Calculated properties

Formula & Symmetry & Theory & Permittivity at 633 nm (ε1) & Permittivity at 633 nm (ε2) \\
\hline
Ag$_2$Ta$_3$TeS$_6$ & No. 38 & r²SCAN & 9.3 & 9.8 \\
AuF & No. 11 & r2SCAN+rVV10 & 7.4 & 9.0 \\
Y$_3$AgCd$_3$Ga$_2$ & No. 189 & r²SCAN & 3.9 & 23 \\
Ca$_3$Pd$_4$As$_4$ & No. 47 & r²SCAN & 0.68 & 11 \\